DFT results

Q: What does r2SCAN meta-GGA give for monoclinic ScYTl2Te3S (Pm, #6) (remark: doubtful)?
A: The conduction-band effective mass is 0.97 m₀.